Computed values

Ag<sub>5</sub>NiSn<sub>2</sub> (space group Pmm2, No. 25)
functional: LAK
N(E) within ~0.2 eV of E<sub>F</sub>: 0.374 states/eV per atom

tungsten(IV) telluride, freestanding sheet, +4% in-plane uniaxial strain perpendicular to the shortest lattice vector
functional: WC
N(E) within ~0.2 eV of E<sub>F</sub>: 0.228 states/eV per atom
E<sub>strain</sub>: 19.43 meV/atom
σ<sub>2D</sub> (uniaxial, tensile positive): 3.970 N/m

Hf3Nb3C4 (space group P3m1), at 16 GPa
functional: vdW-DF-cx
N(E) within ~0.2 eV of E<sub>F</sub>: 0.526 states/eV per atom

NaAuCl<sub>2</sub> (space group Amm2, No. 38), pressurized to 1 GPa
functional: LDA
N(E) within ~0.2 eV of E<sub>F</sub>: 0.104 states/eV per atom

Ru<sub>3</sub>Rh (space group Pm-3m, No. 221)
functional: r²SCAN
N(E) within ~0.2 eV of E<sub>F</sub>: 0.920 states/eV per atom
average v<sub>F</sub>: 6.477 10⁵ m/s

CuO (space group P42/mmc)
functional: vdW-DF-cx
N(E) within ~0.2 eV of E<sub>F</sub>: 0.537 states/eV per atom
average v<sub>F</sub>: 3.080 10⁵ m/s

fcc aluminium
functional: PBEsol
N(E) within ~0.2 eV of E<sub>F</sub>: 0.408 states/eV per atom
shear modulus (VRH average): 30.53 GPa
polycrystalline Young's modulus (Hill): 81.58 GPa
total-energy difference E − E_P63/mmc: -13.98 meV/atom
Poisson's ratio from the Hill-averaged bulk and shear moduli: 0.336
isotropic aggregate V<sub>P</sub>: 6.673 km/s
experiment: shear modulus = 25 GPa, Young's modulus = 68.9 GPa (fcc, 298 K), Poisson's ratio = 0.346 (300 K), longitudinal speed of sound = 6.26 km/s (293 K, isotropic solid)

HfMoN<sub>2</sub> (space group P-6m2, No. 187)
functional: PBEsol+SOC
N(E) within ~0.2 eV of E<sub>F</sub>: 0.646 states/eV per atom

FePtNi2 (space group Pmmm), +0.8% biaxial strain in the (001) plane
functional: PBEsol
N(E) within ~0.2 eV of E<sub>F</sub>: 1.123 states/eV per atom
average v<sub>F</sub>: 2.560 10⁵ m/s
spin polarisation in the vicinity of the Fermi level: -57.06 %
largest atomic spin magnetic moment: 2.834 μB
E<sub>strain</sub>: 1.713 meV/atom
⟨σ<sub>∥</sub>⟩ (tension positive): 2.730 GPa

AuZr<sub>2</sub> (space group I4/mmm, No. 139), lattice fixed to that of CuZr<sub>2</sub>
functional: rev-vdW-DF2
N(E) within ~0.2 eV of E<sub>F</sub>: 0.508 states/eV per atom

ZrPt<sub>2</sub>Se<sub>6</sub> (space group P-3m1, No. 164), ε<sub>biax</sub> = +1.2% in the (0001) plane
functional: GFN1-xTB (tight binding)
remark: doubtful: it relaxed to a cell whose proportions differ from the given one's by over 8%
N(E) within ~0.2 eV of E<sub>F</sub>: 0.841 states/eV per atom
E<sub>strain</sub>: 2.168 meV/atom
⟨σ<sub>∥</sub>⟩ (tension positive): 1.264 GPa

HfZr<sub>2</sub>N<sub>3</sub> (space group I4/mmm, No. 139), lattice fixed to that of HfTi<sub>2</sub>N<sub>3</sub>
functional: LDA
N(E) within ~0.2 eV of E<sub>F</sub>: 0.265 states/eV per atom

FeCo<sub>3</sub>PtNi<sub>3</sub> (space group P-4m2, No. 115), under uniaxial strain of +1.6% in the [001] direction
functional: PBEsol
N(E) within ~0.2 eV of E<sub>F</sub>: 1.049 states/eV per atom
spin polarisation in the vicinity of the Fermi level: -63.62 %
largest atomic spin magnetic moment: 2.677 μB
E<sub>strain</sub>: 1.687 meV/atom
uniaxial tensile stress (negative in compression): 2.861 GPa

HfZr (space group Cmmm), at 4.5 GPa
functional: RPBE
N(E) within ~0.2 eV of E<sub>F</sub>: 1.593 states/eV per atom
average v<sub>F</sub>: 3.617 10⁵ m/s

Au<sub>5</sub>Sb (space group R32, No. 155)
functional: LDA
N(E) within ~0.2 eV of E<sub>F</sub>: 0.277 states/eV per atom

B2 HfRu (space group Pm-3m, No. 221)
functional: AM05
N(E) within ~0.2 eV of E<sub>F</sub>: 0.214 states/eV per atom
average v<sub>F</sub>: 6.168 10⁵ m/s
direction-averaged Drude plasma frequency: 4.085 eV
direction-averaged ρλ: 23.65 10⁻¹⁶ Ω m²

VTaO4 (space group I-4m2)
functional: PBEsol
N(E) within ~0.2 eV of E<sub>F</sub>: 0.490 states/eV per atom
spin polarisation in the vicinity of the Fermi level: 90.64 %
largest atomic spin magnetic moment: 1.765 μB

IrPtSi<sub>2</sub> (space group P2<sub>1</sub>/m, No. 11), ε<sub>biax</sub> = +1% in the (010) plane
functional: PBE
N(E) within ~0.2 eV of E<sub>F</sub>: 0.152 states/eV per atom
E<sub>strain</sub>: 3.276 meV/atom
⟨σ<sub>∥</sub>⟩ (tension positive): 3.468 GPa

LiPbGe (space group P6<sub>3</sub>/mmc, No. 194)
functional: AM05
remark: doubtful
N(E) within ~0.2 eV of E<sub>F</sub>: 0.412 states/eV per atom

Si4C3Ge (space group Pm), +1% biaxial strain in the (001) plane
functional: LDA
N(E) within ~0.2 eV of E<sub>F</sub>: 0.122 states/eV per atom

ordered W<sub>0.5</sub>Mo<sub>0.5</sub> (space group Pmmm, No. 47), ε<sub>biax</sub> = -4.5% in the (100) plane
functional: PBE
N(E) within ~0.2 eV of E<sub>F</sub>: 0.597 states/eV per atom

Nb2As3 (space group C2/m), on the lattice of W2As3
functional: rSCAN
remark: doubtful: the average over energy may be far from the value at the Fermi level itself, and can even change the other way
N(E) within ~0.2 eV of E<sub>F</sub>: 0.447 states/eV per atom

CeNiSi<sub>2</sub> (space group Cmcm, No. 63), ε<sub>biax</sub> = -1% in the (001) plane
functional: PBE+rVV10L
N(E) within ~0.2 eV of E<sub>F</sub>: 1.098 states/eV per atom

Ti<sub>4</sub>ZnSnN<sub>2</sub> (space group P-6m2, No. 187), ε<sub>biax</sub> = -0.5% in the (0001) plane
functional: LDA
N(E) within ~0.2 eV of E<sub>F</sub>: 0.551 states/eV per atom
E<sub>strain</sub>: 0.859 meV/atom
⟨σ<sub>∥</sub>⟩ (tension positive): -1.500 GPa

RuPd<sub>2</sub>Co<sub>3</sub>Si<sub>3</sub> (space group Amm2, No. 38), [001]–[100] shear strain: +2.25%
functional: r²SCAN
N(E) within ~0.2 eV of E<sub>F</sub>: 0.469 states/eV per atom
spin polarisation in the vicinity of the Fermi level: -18.82 %
largest atomic spin magnetic moment: 1.411 μB

AuNiIn (space group P6<sub>3</sub>/mmc, No. 194)
functional: PBE
N(E) within ~0.2 eV of E<sub>F</sub>: 0.438 states/eV per atom

LaZn<sub>2</sub>AlAs (space group P4/nmm, No. 129), lattice fixed to that of LaZn<sub>2</sub>InAs
functional: PBE
N(E) within ~0.2 eV of E<sub>F</sub>: 0.379 states/eV per atom

NbRuAl<sub>2</sub> (space group I-4m2, No. 119)
functional: PBEsol
N(E) within ~0.2 eV of E<sub>F</sub>: 0.536 states/eV per atom
average v<sub>F</sub>: 3.723 10⁵ m/s

CaLaTi<sub>2</sub>O<sub>6</sub> (space group Fm-3m, No. 225)
functional: PBE
N(E) within ~0.2 eV of E<sub>F</sub>: 0.267 states/eV per atom

Li<sub>2</sub>CuAs (space group Fm-3m, No. 225), lattice fixed to that of Li<sub>2</sub>CuSb
functional: vdW-DF-cx
N(E) within ~0.2 eV of E<sub>F</sub>: 0.327 states/eV per atom
average v<sub>F</sub>: 5.200 10⁵ m/s
elastic modulus C<sub>11</sub>: 11.93 GPa
elastic modulus C<sub>12</sub>: 36.26 GPa
elastic modulus C<sub>44</sub>: 43.91 GPa

InGa<sub>2</sub>BAs<sub>4</sub> (space group P3m1, No. 156)
functional: SCAN
N(E) within ~0.2 eV of E<sub>F</sub>: 0.051 states/eV per atom

Ti5Al2C3 (space group R-3m), -1% uniaxial strain along [1-100]
functional: PBEsol
N(E) within ~0.2 eV of E<sub>F</sub>: 0.312 states/eV per atom
E<sub>strain</sub>: 1.362 meV/atom
uniaxial tensile stress (negative in compression): -3.264 GPa